Computed values

crystal & space group & case & theory & remark & result \\
\hline
BaZn3Ga & I4mm & (100) surface, 6.7 Å film & DFT-PBEsol & - & γ$_{surf}$ 0.8 J/m^2 \\
Hf$_{5}$MoFe$_{4}$ & P4/mmm & (1 1 0) slab, 4.4 Å film & DFT-PBEsol & - & γ$_{surf}$ 2.2 J/m^2 \\
Ba$_{2}$SrIn & P4/mmm & Eu atom occupying a Sr lattice site, 1 in 8 & DFT-HSE06 & - & substitution energy 0.1 eV \\
W$_{3}$Ag & Pm$\bar{3}$m & neutral W vacancy, 32-atom cell & DFT-r2SCAN & - & density of states N(E) averaged over approximately E$_{F}$ ± 0.4 eV 0.590 states/eV per atom \\
In$_{3}$AsS$_{2}$ & Immm & - & DFT-HSE06 & doubtful: it includes the strain energy of another functional's geometry & heat of formation -0.4 eV/atom \\
Mo9PtNiCu & P4mm & Nb substituting for Mo (next to 8 Mo and 4 Ni), 1 in 36 & DFT-PBEsol & - & density of states N(E) averaged over approximately E$_{F}$ ± 0.4 eV 0.782 states/eV per atom \\
TiRhPtAu & I$\bar{4}$m2 & - & vdW-DF-cx & - & density of states N(E) averaged over approximately E$_{F}$ ± 0.4 eV 0.627 states/eV per atom \\
Lu$_{2}$Te$_{3}$ & Fddd & (0 1 0) slab, 11.9 Å film & WC & - & valence band maximum below the vacuum level 4.9 eV \\
YNbAsO & P4/nmm & (1 0 0) slab, 9.8 Å film & TM & - & work function Φ 3.7 eV \\
TaAu$_{4}$ & I4/mmm & Nb atom occupying a Ta lattice site, 1 in 5 & DFT-PBEsol & - & substitution energy -0.2 eV \\
MgRuCoSi & F$\bar{4}$3m & - & PET-OMat-S (machine-learned potential) & - & longitudinal sound speed in the polycrystalline material 6.464 km/s; transverse acoustic velocity v$_{T}$ in polycrystalline form 3.523 km/s; Debye temperature from elastic wave velocities 502.8 K \\
NbRhAu & I4mm & (1 1 0) slab, 4.7 Å film & DFT-PBEsol & - & γ$_{surf}$ 1.7 J/m^2 \\